According to SevenNet-0 (machine-learned potential), Cs₂RbMg₁₂As₉ (cesium rubidium magnesium arsenide) [Cmmm, No. 65] has a V/N of 27.2 Å³/atom.
According to HSE06 hybrid DFT, Cs₂AlHF₄ [P4/mmm, No. 123] has a V/N of 21.0 Å³/atom.
According to r2SCAN meta-GGA, Zn₂WMoN₄ (zinc tungsten molybdenum nitride) [P6̄m2, No. 187] has a V/N of 9.8 Å³/atom.
At the WC level, ScPdSn intermetallic [P6̄2m, No. 189] shows a V/N of 19.0 Å³/atom.
At the DFT (PBEsol) level, GeSi₂O₆ [C2/c, No. 15] shows a V/N of 14.7 Å³/atom.
According to r2SCAN meta-GGA, La₅YSb₆ (lanthanum yttrium antimonide) [C2/m, No. 12] has a V/N of 34.4 Å³/atom.
According to DFT (PBEsol), Ta₆Cr₅Mn intermetallic [Immm, No. 71] has a V/N of 14.3 Å³/atom.
According to r2SCAN meta-GGA, Fe₄CoGa₂ intermetallic [R3̄m, No. 166] (remark: doubtful) has a V/N of 12.1 Å³/atom.
According to MACE-MPA-0 (machine-learned potential), Mg₂PtAg₂Pd intermetallic [Pm, No. 6] has a V/N of 16.9 Å³/atom.
According to MACE-MPA-0 (machine-learned potential), BaSrCa₂Au₄In₄ [C2/m, No. 12] has a V/N of 27.4 Å³/atom.
At the SevenNet-0 (machine-learned potential) level, RhCo₈ intermetallic [I4/mmm, No. 139] shows a V/N of 11.2 Å³/atom.
At the TM level, SrCaMg₈Ge₆ (strontium calcium magnesium germanide) [I4/mmm, No. 139] (remark: doubtful: the cell isn't fully relaxed) shows a V/N of 21.8 Å³/atom.
According to BEEF-vdW, Mg2CdSc6In3 [C2/m] has a V/N of 22.7 Å³/atom.
According to r2SCAN+rVV10, LaRuPbSi [P21/m] has a V/N of 22.2 Å³/atom.
According to rev-vdW-DF2, TaNb₂WS₈ (tantalum niobium tungsten sulfide) [Pmm2, No. 25] has a V/N of 19.1 Å³/atom.
At the DFT (PBEsol) level, U₂ReAl₃ intermetallic [P6₃/mmc, No. 194] shows a V/N of 17.7 Å³/atom.